Calculated properties

Formula  Space group  Case  Method  Remark  Result
CsBe4P3  P4/mmm, tetragonal  at 8 GPa  r²SCAN  -  volume 15.3 Å³ per atom
WPt3Cu2  P4/mmm, tetragonal  -  MS-PBEl  -  volume 13.8 Å³ per atom
RbRaF6  Pm-3  -  PET-MAD-S 1.6 (machine-learned potential)  -  energy of formation -2.45 eV per atom
D03 triiron aluminide  -  -  SevenNet-0 (machine-learned potential)  without LO-TO splitting  top optical phonon 335 cm⁻¹
Zr2WAu  Fm-3m, cubic  -  PET-OMat-S (machine-learned potential)  -  lowest optical phonon at the zone centre (negative if imaginary) 112.3 cm⁻¹
WSn3S3Se5  P3m1  -  rVV10  without LO-TO splitting  top optical phonon 309 cm⁻¹
D022-Mn3Ga  -  +2% uniaxial strain along [001]  PET-OMat-S (machine-learned potential)  -  lowest optical phonon at the zone centre (negative if imaginary) 185.2 cm⁻¹
BaSrPCl  R3m, rhombohedral  -  r²SCAN  -  lattice constant a 4.540 Å; lattice constant c 22.04 Å; density 3.690 g/cm³; mean distance to the nearest neighbour 3.116 Å; mean distance from Cl to its 6 nearest neighbours 3.329 Å
Li2ThSnSe4  P2/m  -  PET-OMat-S+D3(BJ) (machine-learned potential)  -  shear modulus (Hill average) 23.27 GPa; Young's modulus (Hill average) 58.97 GPa; Poisson's ratio (Hill average) 0.267; longitudinal speed of sound in a polycrystal 3.508 km/s; transverse speed of sound in a polycrystal 1.978 km/s; elastic Debye temperature 227.9 K
La2Mn2O3Te2  I4/mmm, tetragonal  -  PBEsol+DMFT  -  largest lasting moment of a d shell in the paramagnet 4.771 μB; largest instantaneous moment of a d shell 4.795 μB
Ca2SnF8  C2/m, monoclinic  +1.5% shear strain between [010] and [001]  HSE06  -  theoretical smallest direct gap 7.080 eV
Mg2GaAsN4  Pmn21, orthorhombic  -  PBEsol  -  volume 11.8 Å³ per atom
Ta2Mn3Si  R-3m  -  WC  -  net moment 0.45 μB per atom
Y2Mn2CoRuGe4  C222, orthorhombic  -  HSE06  -  net moment 0.88 μB per atom
In2Ga3BP6  Pmm2, orthorhombic  -  PBEsol  -  shear modulus (Hill average) 46.89 GPa; Young's modulus (Hill average) 118.9 GPa; Poisson's ratio (Hill average) 0.268; Vickers hardness (empirical estimate) 7.081 GPa; longitudinal speed of sound in a polycrystal 5.820 km/s
Cs2MoOCl5  I4mm, tetragonal  -  PBEsol  -  bulk modulus 11 GPa
LaPd4Zn  Cmmm, orthorhombic  -  PET-OMat-S (machine-learned potential)  -  bulk modulus 115 GPa
elemental sulfur  P3221, trigonal  +1.5% uniaxial strain along [0001]  HSE06+D3  -  mean transverse strain -0.338 %
Hf3NbCN3  I4mm, tetragonal  -  PET-OMat-S (machine-learned potential)  without LO-TO splitting  top optical phonon 629 cm⁻¹
Sc2Zr2Cd  I4/mmm  -  PBEsol  without LO-TO splitting  top optical phonon 205 cm⁻¹
InGa2Al3As6  P3m1, trigonal  +3% biaxial strain in the (0001) plane  HSE06  -  lowest optical phonon at the zone centre (negative if imaginary) 36.81 cm⁻¹
Pt2Au  I4/mmm, tetragonal  -  AM05  -  theoretical band gap 0.00 eV
ZrAgSn  P63mc  -  AM05  -  volume 20.1 Å³ per atom
Au2Ga2Se3Te  C2  -  HSE06  -  energy of formation -0.39 eV per atom